First-principles data

volume diffusion of Bi in fcc Rh was studied in PBEsol (remark: the same calculation in r2SCAN missed its lab check), where its migration energy of the Bi–vacancy pair on Rh sites equals 2.11 eV.